Computed values

- Li2PbAl [P4/mmm]: GGA-PBE ΔEf -0.1 eV atom⁻¹
- hexagonal CrWSe4 [P-6m2, #187]: GGA-PBE (remark: doubtful: it includes the strain energy of another functional's geometry) ΔEf -0.5 eV atom⁻¹
- Cd2PI, sheet: PET-OMat-S (machine-learned potential) ΔEf -0.3 eV atom⁻¹
- orthorhombic zinc chloride [Pnnm, #58]: LDA ΔEf -1.3 eV atom⁻¹ [expt.: ZnCl2 (phase not stated): formation enthalpy = -415.05 kJ/mol (298.15 K)]
- CdZnF4 [I41/amd]: SevenNet-0 (machine-learned potential) ΔEf -2.1 eV atom⁻¹
- Pb3Mg3S2Se4 [P4mm]: PET-MAD-S 1.6 (machine-learned potential) ΔEf -1.0 eV atom⁻¹
- monoclinic Au7NaO4 [C2/m, #12]: GGA-PBEsol ΔEf -0.1 eV atom⁻¹
- NbNi12In3 [P4/mmm]: GGA-PBE ΔEf -0.1 eV atom⁻¹